First-principles data

When MnFeS2O8 in C2/m, No. 12 is calculated with PBE+U (remark: doubtful: it includes the strain energy of another functional's geometry), the excess enthalpy over a mechanical mixture of Cmcm MnSO4 and Cmcm FeSO4 is -8.484 meV per atom.